Formula	Case	Method	Remark	Ea,min of the single hop from H on metal to hydroxyl, q = -1 [eV]
interstitial H in amorphous InGaZnO4 (cooled at 3 K/ps)	mean over sites	HISS	a learned potential made the glass; not checked against measurements; only 11 of 32 sites gave a value; in r2SCAN it would probably ionise first at some sites; a larger cell would probably lower r2SCAN's barrier at most sites	1.34